Simulation summary

According to rVV10, NbW$_2$MoS$_8$ [#187] (remark: doubtful) has a density of states within about 0.4 eV of the Fermi level of 0.196 states/eV per atom.